Simulation summary

Crystal, Space group, Case, Theory, Remark, Total magnetic moment per atom [μB per atom], experiment
Fe2TaVO8, Amm2, -, HSE06, -, 0.8, -
Fe3 Ni2, I4/mmm, "(110) facet, 5.3 Å film", PBEsol, -, 1.9, -
Ni1 P1 V1, F-43m, "(110) facet, 3.8 Å film", PBEsol, doubtful, 0.7, -
Fe1 Mo2 O8 Rb1, P-3m1, "(10-10) facet, 14.6 Å film", LDA, -, 0.2, -
Cr1 Ge2 Te6 W1, R3, -, LDA, -, 0.4, -
Ni12 Pd2 Pt1, C2/m, -, PBE, -, 0.6, -
Co1 Rh1, P-6m2, "(11-20) facet, 3.9 Å film", PBEsol, -, 1.4, -
Gd1 La1 Y10, Cm, -, r2SCAN, -, 1.2, -
NiAs-type MnSb, P63/mmc, "(10-10) facet, 14.2 Å film", PBE, -, 1.6, -
Cd1 Mn1 Se2, R3m, "(11-20) facet, 8.6 Å film", PW91, -, 1.2, -
CdI2-type FeBr2, -, "nanosheet, 1 layer", PBEsol, -, 1.3, -
VSe2, P-3m1, "sheet, 1 layer", rev-vdW-DF2, not the ground state, 0.1, -
molysite (FeCl3), -, "nanosheet, 3 layers", rVV10, not the ground state, 1.2, -
Cr1 Fe1 Se1 Te1, P3m1, "(11-20) facet, 7.7 Å film", PBEsol, -, 1.2, -
Co, -, "slab cut parallel to the (0001) plane, about 14 Å thick, with Ni for the outermost Co", vdW-DF-C09, -, 1.3, -
VFe, Pm-3m, -, PBE, -, 0.4, "saturation moment per atom 0.49 μB (CuZn type, 0 K, ordered state)"
Fe1 Ni1, R-3m, "(11-20) facet, 7.4 Å film", WC, -, 1.7, -
Cd1 Mn1 Te3 Zn1, Imm2, "(010) facet, 8.8 Å film", PBEsol, -, 0.8, -
Ni1 Pd1 Pt2, Pmmm, "(110) facet, 8.9 Å film", WC, -, 0.4, -
O4 Ti1 V1, Pc, -, HSEsol, -, 0.2, -
Fe2 Ni1 Ru1, P4/mmm, -, r2SCAN, -, 1.9, -
PtPdCo2, Pmmm, "(110) surface, 4.4 Å film", WC, -, 1.2, -
rutile-type VF2, -, "(001) facet, 6.6 Å film", PBE+U, -, 1.0, -
FeCoB, Fmmm, "(110) surface, 7.1 Å film", PW91, -, 1.0, -